| crystal | case | method | remark | result |
|---|---|---|---|---|
| α-cristobalite SiO2(101) slab terminated with F at an areal density of 4.9 nm⁻² | etch step (*O)3SiF + CF3(g) → (*O)2SiF(CF3) + *O• (CF3• breaking the Si-O back bond, from the Si side), 1.63 nm² supercell | HSE06-D3(BJ)//r2SCAN+rVV10 | - | calculated HOMO–LUMO gap of the thin slab before the step, including surface states 8.23 eV; highest occupied orbital energy of the initial slab on the absolute vacuum scale -10.30 eV; slab LUMO energy vs. vacuum before the reaction step -2.07 eV; calculated thin-slab bandgap (transition state, surface states included) 2.03 eV; calculated gap between the highest occupied and lowest unoccupied levels of the thin slab with adsorbed products, including surface states 3.24 eV |
| Si(100)-(2×1), with one OH and one H on each dimer, and every OH on the same side of the row | reaction O-H* + AlMe2(OiPr) → O-AlMe(OiPr)* + CH4 (first ligand exchange), 1.18 nm² cell | HSE06-D3(BJ)//r2SCAN+rVV10 | its k-points omit Γ, so the gap may be too wide | calculated HOMO–LUMO gap of the thin slab before reaction (including surface states) 1.99 eV; top of the slab's occupied states referenced to vacuum before the step -5.25 eV; energy of the slab's lowest unoccupied state relative to the vacuum level before reaction -3.26 eV; calculated electronic gap of the thin slab model with its surface states in the TS structure 1.99 eV; calculated E_gap (thin slab, incl. surface states, after reaction, any gas product removed) 1.97 eV; highest occupied level of the slab relative to the vacuum level after the reaction and removal of any gaseous product -4.91 eV |